Simulation summary

[PET-OMAD-S (machine-learned potential)] BeLiSb (P4/nmm, tetragonal): Voigt–Reuss–Hill shear modulus = 21.72 GPa, Hill-averaged Young's modulus = 55.73 GPa, single-crystal elastic constant C11 = 108.7 GPa, single-crystal elastic constant C12 = 23.27 GPa, single-crystal elastic constant C13 = 18.38 GPa, single-crystal elastic constant C33 = 61.87 GPa
[r2SCAN meta-GGA] kotulskite (palladium monotelluride) (P6_3/mmc, hexagonal), at 3 GPa: ρλ perpendicular to the c-axis = 12.76 10⁻¹⁶ Ω m², c-axis resistivity–mean free path product = 7.108 10⁻¹⁶ Ω m²
[DFT (PBEsol)] ZnMgO2 (P-4m2, tetragonal): volume per atom = 11.8 Å3/atom
[DFT (PBE)] Mg2KRbF6 (Fm-3m, cubic): birefringence Δn (n_e − n_o) = 0.000